r²SCAN+SOC predicts that C₁₂H₁₂Cl₂GaN [P2₁] has a magnitude of the valence-band spin splitting of 0.00 meV and a SOC-induced conduction-band spin splitting of 0.00 meV. r²SCAN+SOC predicts that C₂₈H₂₂Br₄O₄ [P-1] has a magnitude of the valence-band spin splitting of 0.00 meV, a k-linear spin-splitting coefficient of the valence band of 0.00 eV Å, a SOC-induced conduction-band spin splitting of 0.00 meV and a k-linear conduction-band spin-splitting coefficient of 0.00 eV Å. r²SCAN+SOC predicts that α-PbO has a magnitude of the valence-band spin splitting of 0.00 meV, a k-linear spin-splitting coefficient of the valence band of 0.00 eV Å, a SOC-induced conduction-band spin splitting of 0.00 meV and a k-linear conduction-band spin-splitting coefficient of 0.00 eV Å. r²SCAN+SOC gives CaSeO₃ [P2₁/c] a magnitude of the valence-band spin splitting of 0.00 meV, a k-linear spin-splitting coefficient of the valence band of 0.00 eV Å, a SOC-induced conduction-band spin splitting of 0.00 meV and a k-linear conduction-band spin-splitting coefficient of 0.00 eV Å. r²SCAN+SOC gives Ba₃GeSe₄ [Pmn2₁] a magnitude of the valence-band spin splitting of 0.00 meV, a SOC-induced conduction-band spin splitting of 0.00 meV and a k-linear conduction-band spin-splitting coefficient of 0.13 eV Å. r²SCAN+SOC gives PdK₂TeS [Imm2] a magnitude of the valence-band spin splitting of 130 meV and a SOC-induced conduction-band spin splitting of 110 meV. r²SCAN+SOC predicts that RbPH₂Cl₈ [P-1] has a magnitude of the valence-band spin splitting of 0.00 meV, a k-linear spin-splitting coefficient of the valence band of 0.00 eV Å, a SOC-induced conduction-band spin splitting of 0.00 meV and a k-linear conduction-band spin-splitting coefficient of 0.00 eV Å. r²SCAN+SOC predicts that Cs3Li2GaMo4O16 [I-42d] has a magnitude of the valence-band spin splitting of 0.00 meV and a SOC-induced conduction-band spin splitting of 0.00 meV. r²SCAN+SOC predicts that Pd2SBr2 [I41/amd] has a magnitude of the valence-band spin splitting of 0.00 meV, a k-linear spin-splitting coefficient of the valence band of 0.00 eV Å, a SOC-induced conduction-band spin splitting of 0.00 meV and a k-linear conduction-band spin-splitting coefficient of 0.00 eV Å. r²SCAN+SOC gives BH₃Se [Pmc2₁] a magnitude of the valence-band spin splitting of 48 meV and a SOC-induced conduction-band spin splitting of 0.00 meV. r²SCAN+SOC predicts that La3CuSnS7 [P63] has a magnitude of the valence-band spin splitting of 23 meV and a SOC-induced conduction-band spin splitting of 5 meV. r²SCAN+SOC gives C₈H₄Cl₂N₂ [C2/c] a magnitude of the valence-band spin splitting of 0.00 meV, a k-linear spin-splitting coefficient of the valence band of 0.00 eV Å, a SOC-induced conduction-band spin splitting of 0.00 meV and a k-linear conduction-band spin-splitting coefficient of 0.00 eV Å. r²SCAN+SOC predicts that Sb₂O₅C [Cm] has a magnitude of the valence-band spin splitting of 18 meV, a SOC-induced conduction-band spin splitting of 26 meV and a k-linear conduction-band spin-splitting coefficient of 0.31 eV Å. r²SCAN+SOC predicts that SnMgBi₂O₆ [P2₁/c] has a magnitude of the valence-band spin splitting of 0.00 meV, a k-linear spin-splitting coefficient of the valence band of 0.00 eV Å, a SOC-induced conduction-band spin splitting of 0.00 meV and a k-linear conduction-band spin-splitting coefficient of 0.00 eV Å. r²SCAN+SOC gives YSF [P63/mmc] a magnitude of the valence-band spin splitting of 0.00 meV, a k-linear spin-splitting coefficient of the valence band of 0.00 eV Å, a SOC-induced conduction-band spin splitting of 0.00 meV and a k-linear conduction-band spin-splitting coefficient of 0.00 eV Å. r²SCAN+SOC predicts that CsTlCl3 [I4/m] has a magnitude of the valence-band spin splitting of 0.00 meV, a k-linear spin-splitting coefficient of the valence band of 0.00 eV Å, a SOC-induced conduction-band spin splitting of 0.00 meV and a k-linear conduction-band spin-splitting coefficient of 0.00 eV Å.